Calculated properties

Q: What does HSE give for 3R β-CCuNS (#160) (+2% uniaxial strain along [11-20], other dimensions held)?
A: The computed bandgap is 3.5 eV.
As measured, CCuNS (β, R3m) has an optical gap of 3.6 eV (p-type, absorption edge at 345 nm, diffuse reflectance).

Task: estimate the LDA result for the Ti-Ir-Co-Al compound TiIrCoAl (#216).
Answer: computed bandgap 0.0 eV

Q: What does HSE give for MgSeTe4Zn4 (#44) (+2.4% uniaxial strain along [001], other dimensions held)?
A: The computed bandgap is 2.1 eV.

Q: What does HSEsol give for BaTiF6 (barium titanium fluoride) (#225)?
A: The computed bandgap is 7.4 eV.

Task: estimate the DD-r²SCANH result for AsCd2Ge2P3 (#5) (+1% uniaxial strain along [100]).
Answer: computed bandgap 1.3 eV

Q: What does r²SCAN give for Cl2F2V (#13) (at 1.5 GPa)?
A: The computed bandgap is 0.3 eV.

Task: estimate the DD-r²SCANH result for sinoite (N2OSi2) (+1.6% biaxial strain in the (100) plane).
Answer: computed bandgap 7.9 eV

Q: What does HSE give for Na2PbGeSe4 (Cm)?
A: The computed bandgap is 2.2 eV.